Simulation summary

r2SCAN+rVV10 gives P21/c monoclinic HfO2 with 6.25% La and 6.25% Al cation-site substitution and 3.12% compensating O-site vacancies (fully relaxed Hf28La2Al2O62 supercell, one special quasi-random structure) a mean Bader charge on La atoms of 2.14 e, a mean Bader charge on Hf atoms of 2.72 e, a mean Bader charge on Al atoms of 2.59 e and a mean Bader charge on O atoms of -1.38 e.
r2SCAN+rVV10 gives P21/c monoclinic ZrO2 with 12.5% La and 6.25% Ti cation-site substitution and 3.12% compensating O-site vacancies (fully relaxed Zr26La4Ti2O62 supercell, one special quasi-random structure) a mean Bader charge on La atoms of 2.15 e, a mean Bader charge on Zr atoms of 2.67 e, a mean Bader charge on Ti atoms of 2.33 e and a mean Bader charge on O atoms of -1.33 e.
r2SCAN+rVV10 predicts that t-phase ZrO2 (P42/nmc) with 6.25% La (cation-site basis) and 1.56% compensating O vacancies (O-site basis) (polar-phase (111) in-plane lattice, ε∥ = +1%, this phase in its lowest-energy epitaxial orientation, single quasirandom Zr30La2O63 supercell) has a mean Bader charge on La atoms of 2.15 e, a mean Bader charge on Zr atoms of 2.69 e and a mean Bader charge on O atoms of -1.35 e.
r2SCAN+rVV10 gives tetragonal (P42/nmc) Hf0.75Zr0.25O2 with La on 6.25% of the cation sites and compensating vacancies on 1.56% of the O sites (stress-free, one quasi-random Hf23Zr7La2O63 cell) (remark: the tetragonal cell is distorted, and is tetragonal only on average; the atoms moved further after the cell was relaxed, which leaves some stress) a mean Bader charge on La atoms of 2.15 e, a mean Bader charge on Hf atoms of 2.73 e, a mean Bader charge on Zr atoms of 2.70 e and a mean Bader charge on O atoms of -1.36 e.
r2SCAN+rVV10 gives La-Ta co-doped m-HfO2 (P21/c), 6.25 cat% La and 6.25 cat% Ta (polar-phase (001) in-plane lattice, ε∥ = -2%, this phase in its lowest-energy epitaxial orientation, single quasirandom Hf28La2Ta2O64 supercell) a mean Bader charge on La atoms of 2.13 e, a mean Bader charge on Hf atoms of 2.71 e, a mean Bader charge on Ta atoms of 3.03 e and a mean Bader charge on O atoms of -1.35 e.
r2SCAN+rVV10 predicts that the polar Pca2₁ phase of HfO2 with 6.25 cat.% La and 6.25 cat.% Nb ((001)-oriented film at -2% biaxial strain, single Hf28La2Nb2O64 special quasirandom structure) has a mean Bader charge on La atoms of 2.14 e, a mean Bader charge on Hf atoms of 2.72 e, a mean Bader charge on Nb atoms of 2.88 e and a mean Bader charge on O atoms of -1.35 e.
r2SCAN+rVV10 gives antipolar orthorhombic (Pbca) ZrO2 with La on 12.5% of the cation sites, Ge on 6.25% of the cation sites and compensating vacancies on 3.12% of the O sites (stress-free, one quasi-random Zr26La4Ge2O62 cell) (remark: the antipolar phase is strongly distorted) a mean Bader charge on La atoms of 2.15 e, a mean Bader charge on Zr atoms of 2.68 e, a mean Bader charge on Ge atoms of 2.49 e and a mean Bader charge on O atoms of -1.34 e.
r2SCAN+rVV10 predicts that polar orthorhombic (Pca21) Hf0.5Zr0.5O2 with La on 6.25% of the cation sites and compensating vacancies on 1.56% of the O sites (polar-phase (001) in-plane lattice, ε∥ = +3%, this phase in its lowest-energy epitaxial orientation, single quasirandom Hf15Zr15La2O63 supercell) has a mean Bader charge on La atoms of 2.15 e, a mean Bader charge on Hf atoms of 2.73 e, a mean Bader charge on Zr atoms of 2.68 e and a mean Bader charge on O atoms of -1.36 e.
r2SCAN+rVV10 gives La-Ta co-doped m-Hf0.5Zr0.5O2 (P21/c), 6.25 cat% La and 6.25 cat% Ta (fully relaxed Hf14Zr14La2Ta2O64 supercell, one special quasi-random structure) a mean Bader charge on La atoms of 2.14 e, a mean Bader charge on Hf atoms of 2.72 e, a mean Bader charge on Zr atoms of 2.68 e, a mean Bader charge on Ta atoms of 3.03 e and a mean Bader charge on O atoms of -1.34 e.
r2SCAN+rVV10 gives polar orthorhombic (Pca21) Hf0.5Zr0.5O2 with La on 12.5% of the cation sites and compensating vacancies on 3.12% of the O sites ((111)-oriented film at +2% biaxial strain, single Hf14Zr14La4O62 special quasirandom structure) (remark: the polar phase is strongly distorted) a mean Bader charge on La atoms of 2.16 e, a mean Bader charge on Hf atoms of 2.73 e, a mean Bader charge on Zr atoms of 2.67 e and a mean Bader charge on O atoms of -1.36 e.
r2SCAN+rVV10 predicts that the polar Pca2₁ phase of HfO2 with 3.12 cat.% La and 3.12 cat.% Nb (fully relaxed Hf30LaNbO64 supercell, one special quasi-random structure) has a mean Bader charge on La atoms of 2.15 e, a mean Bader charge on Hf atoms of 2.73 e, a mean Bader charge on Nb atoms of 2.88 e and a mean Bader charge on O atoms of -1.36 e.
r2SCAN+rVV10 predicts that polar orthorhombic (Pca21) HfO2 with La on 6.25% of the cation sites and compensating vacancies on 1.56% of the O sites ((111)-oriented film at -1% biaxial strain, single Hf30La2O63 special quasirandom structure) has a mean Bader charge on La atoms of 2.13 e, a mean Bader charge on Hf atoms of 2.72 e and a mean Bader charge on O atoms of -1.36 e.
r2SCAN+rVV10 gives polar orthorhombic (Pca21) ZrO2 with La on 12.5% of the cation sites and compensating vacancies on 3.12% of the O sites ((001)-oriented film at 0% biaxial strain, single Zr28La4O62 special quasirandom structure) (remark: the polar phase is strongly distorted) a mean Bader charge on La atoms of 2.15 e, a mean Bader charge on Zr atoms of 2.68 e and a mean Bader charge on O atoms of -1.35 e.
r2SCAN+rVV10 predicts that La–Sc co-doped polar o-phase HfO2 (Pca2_1) with La on 6.25% and Sc on 6.25% of cation sites, compensated by vacancies on 3.12% of O sites (fully relaxed Hf28La2Sc2O62 supercell, one special quasi-random structure) has a mean Bader charge on La atoms of 2.12 e, a mean Bader charge on Hf atoms of 2.72 e, a mean Bader charge on Sc atoms of 2.14 e and a mean Bader charge on O atoms of -1.37 e.
r2SCAN+rVV10 predicts that La–Y co-doped polar o-phase ZrO2 (Pca2_1) with La on 6.25% and Y on 6.25% of cation sites, compensated by vacancies on 3.12% of O sites (fully relaxed Zr28La2Y2O62 supercell, one special quasi-random structure) (remark: the polar phase is strongly distorted) has a mean Bader charge on La atoms of 2.15 e, a mean Bader charge on Zr atoms of 2.68 e, a mean Bader charge on Y atoms of 2.25 e and a mean Bader charge on O atoms of -1.35 e.
r2SCAN+rVV10 gives ZrO2 + 3.12 at.% La + 3.12 at.% Ta (cation basis), orthorhombic Pbca, antipolar (fully relaxed Zr30LaTaO64 supercell, one special quasi-random structure) a mean Bader charge on La atoms of 2.15 e, a mean Bader charge on Zr atoms of 2.69 e, a mean Bader charge on Ta atoms of 3.04 e and a mean Bader charge on O atoms of -1.34 e.